DFT results

## amorphous SiO2 with 4.1 OH/nm², reaction O-H* + HfCp(NMe2)3 → O-Hf(C5H5)(NMe2)2* + HNMe2 (HfCp(NMe2)3 = (cyclopentadienyl)tris(dimethylamido)hafnium) at a full inhibitor layer of butyl(dimethylamino)dimethylsilane (bound by SiMe2(nBu)(NMe2) + H* → SiC6H15* + C2H7N; 2.1 per nm²), less one molecule per cell,, surface cell area 1.45 nm², p = 10 Pa
transition-state theory on ωB97M-V//r²SCAN+rVV10 results
remark: not checked against measurements; an unconfirmed saddle; one patch of a glass that a learned potential made; the slab has a lower form; with estimated vibrations
log10 of the net rate per site in s⁻¹, ignoring competing reactions (150 °C): 4.1
log10 of the net rate per site in s⁻¹, ignoring competing reactions (250 °C): 4.0
log10 of the net rate per site in s⁻¹, ignoring competing reactions (350 °C): 3.5